{"formula": "amorphous InGaZnO4 of low density (5.24 g/cm³)", "case": "O atom (bonded to 2 In and 2 Zn; 3.54 Å from the defect) at an O vacancy (charge 0; the missing O was bonded to 2 In and 1 Zn; nearest metals In at 1.6 Å, In at 1.7 Å, Zn at 2.2 Å, Ga at 3.2 Å and Zn at 3.3 Å)", "xc": "r2SCAN", "remark": "such values missed their lab check; a learned potential made the glass", "quadrupole coupling C_Q of ¹⁷O [MHz]": -1.87, "field-gradient asymmetry η": 0.31}
{"formula": "amorphous indium gallium zinc oxide with an atomic ratio of In:Ga:Zn = 2:2:1", "case": "O atom (bonded to 2 In and 1 Zn; 2.57 Å from the defect) at interstitial H (charge -1; as H on metal; nearest metals Ga at 1.6 Å, In at 2.5 Å, Zn at 3.3 Å, Zn at 3.3 Å and In at 3.3 Å)", "xc": "r2SCAN", "remark": "such values missed their lab check; a learned potential made the glass; usually not the lowest form at this charge", "quadrupole coupling C_Q of ¹⁷O [MHz]": 6.25, "field-gradient asymmetry η": 0.50}
{"formula": "amorphous indium gallium zinc oxide with an atomic ratio of In:Ga:Zn = 4:1:1", "case": "O atom (bonded to 2 In and 1 Ga; 3.31 Å from the defect) at an O vacancy holding one H (charge -1; as H on metal; the missing O was bonded to 4 In; nearest metals Ga at 1.7 Å, In at 1.7 Å, In at 1.8 Å, In at 3.2 Å and Zn at 3.6 Å)", "xc": "r2SCAN", "remark": "such values missed their lab check; a learned potential made the glass; it may ionize in a larger cell; metals trap two of the electrons, and in HSE06 such forms are almost never as stable as charge +1", "quadrupole coupling C_Q of ¹⁷O [MHz]": 4.19, "field-gradient asymmetry η": 0.23}
{"formula": "amorphous In-Zn-O with In:Zn = 1:2", "case": "O atom (bonded to 2 In and 2 Zn; 2.60 Å from the defect) at an O vacancy (charge +2; the missing O was bonded to 4 In; nearest metals In at 2.1 Å, In at 2.2 Å, In at 2.4 Å, In at 2.8 Å and Zn at 3.0 Å)", "xc": "HSE06 on r²SCAN geometries", "remark": "such values missed their lab check; a learned potential made the glass; includes a lasting rearrangement of the glass", "quadrupole coupling C_Q of ¹⁷O [MHz]": -3.70}
{"formula": "amorphous In-Ga-Zn oxide (In:Ga:Zn = 4:2:3)", "case": "O atom (bonded to 3 In and 1 Zn; 3.58 Å from the defect) at interstitial H (charge -1; as a hydroxyl; nearest metals In at 2.6 Å, In at 2.8 Å, Zn at 2.8 Å, In at 2.9 Å and Zn at 3.0 Å)", "xc": "r2SCAN", "remark": "such values missed their lab check; a learned potential made the glass; it may ionize in a larger cell; metals trap two of the electrons, and in HSE06 such forms are almost never as stable as charge +1", "quadrupole coupling C_Q of ¹⁷O [MHz]": 0.97, "field-gradient asymmetry η": 0.69}
{"formula": "amorphous indium gallium zinc oxide with an atomic ratio of In:Ga:Zn = 5:1:6", "case": "O atom (bonded to 1 In and 2 Zn; 2.90 Å from the defect) at an O vacancy holding one H (charge +1; as H on metal; the missing O was bonded to 1 In, 1 Ga and 1 Zn; nearest metals Ga at 1.8 Å, Zn at 2.0 Å, In at 2.5 Å, Zn at 3.3 Å and In at 3.8 Å)", "xc": "r2SCAN", "remark": "such values missed their lab check; a learned potential made the glass", "quadrupole coupling C_Q of ¹⁷O [MHz]": 3.29, "field-gradient asymmetry η": 0.57}
{"formula": "amorphous In-Zn-O with In:Zn = 1:3", "case": "O atom (bonded to 2 In and 2 Zn; 3.16 Å from the defect) at interstitial H (charge -1; as a hydroxyl; nearest metals Zn at 2.3 Å, Zn at 2.5 Å, Zn at 2.6 Å, In at 2.7 Å and Zn at 3.0 Å)", "xc": "r2SCAN", "remark": "such values missed their lab check; a learned potential made the glass; it may ionize in a larger cell; metals trap two of the electrons, and in HSE06 such forms are almost never as stable as charge +1", "quadrupole coupling C_Q of ¹⁷O [MHz]": 1.39, "field-gradient asymmetry η": 0.83}
{"formula": "amorphous indium gallium zinc oxide with an atomic ratio of In:Ga:Zn = 2:1:1", "case": "O atom (bonded to 2 In and 1 Ga; 2.68 Å from the defect) at interstitial H (charge -1; as a hydroxyl; nearest metals Ga at 2.5 Å, Ga at 2.6 Å, In at 2.8 Å, Ga at 3.1 Å and Ga at 3.1 Å)", "xc": "HSE06 on r²SCAN geometries", "remark": "such values missed their lab check; a learned potential made the glass; it may ionize in a larger cell; metals trap two of the electrons, and in HSE06 such forms are almost never as stable as charge +1; includes a lasting rearrangement of the glass", "quadrupole coupling C_Q of ¹⁷O [MHz]": 5.34}
{"formula": "amorphous indium gallium zinc oxide with an atomic ratio of In:Ga:Zn = 3:1:2", "case": "O atom (bonded to 1 In, 1 Ga and 1 Zn; 3.29 Å from the defect) at an O vacancy (charge 0; the missing O was bonded to 3 In; nearest metals In at 1.3 Å, In at 1.9 Å, In at 2.6 Å, In at 3.6 Å and Zn at 3.8 Å)", "xc": "r2SCAN", "remark": "such values missed their lab check; a learned potential made the glass; the sign means little, as η is near 1", "quadrupole coupling C_Q of ¹⁷O [MHz]": -3.20, "field-gradient asymmetry η": 0.91}
{"formula": "amorphous indium gallium zinc oxide with an atomic ratio of In:Ga:Zn = 2:1:2", "case": "O atom (bonded to 2 In and 2 Zn; 3.81 Å from the defect) at interstitial H (charge -1; as a hydroxyl; nearest metals Ga at 2.3 Å, In at 2.4 Å, Zn at 2.7 Å, In at 2.7 Å and Zn at 2.8 Å)", "xc": "r2SCAN", "remark": "such values missed their lab check; a learned potential made the glass; it may ionize in a larger cell; metals trap two of the electrons, and in HSE06 such forms are almost never as stable as charge +1", "quadrupole coupling C_Q of ¹⁷O [MHz]": 3.14, "field-gradient asymmetry η": 0.58}
{"formula": "amorphous In-Ga oxide (In:Ga = 2:1)", "case": "O atom (bonded to 1 In and 3 Ga; 3.98 Å from the defect) at an O vacancy (charge 0; the missing O was bonded to 2 In and 1 Ga; nearest metals In at 1.5 Å, In at 1.8 Å, Ga at 1.9 Å, Ga at 3.5 Å and In at 3.6 Å)", "xc": "r2SCAN", "remark": "such values missed their lab check; a learned potential made the glass", "quadrupole coupling C_Q of ¹⁷O [MHz]": 2.43, "field-gradient asymmetry η": 0.89}
{"formula": "amorphous Ga2O3", "case": "O atom (bonded to 3 Ga; 3.17 Å from the defect) at an O vacancy (charge +2; the missing O was bonded to 3 Ga; nearest metals Ga at 1.7 Å, Ga at 2.0 Å, Ga at 2.0 Å, Ga at 3.0 Å and Ga at 3.5 Å)", "xc": "HSE06 on r²SCAN geometries", "remark": "such values missed their lab check; a learned potential made the glass; includes a lasting rearrangement of the glass", "quadrupole coupling C_Q of ¹⁷O [MHz]": 5.04}